{"compound": "Al2O3 (amorphous, bare surface)", "system": "surface Al atom (bonded to 3 O, and to N of the adsorbate; 0.1 Å below the adsorbate-free surface's top heavy atom) beside intact adsorbed SiMe3(NMe2), areal coverage of 0.90 per square nanometer", "method": "PBEsol ΔSCF on r²SCAN+rVV10 geometries", "remark": "its lab check passed, but had no case like this; one small patch, and a learned potential made the glass; at best metastable, as a reacted form is lower", "Al 2p3/2 chemical shift referenced to the substrate's own Al 2p3/2 line [eV]": -0.91}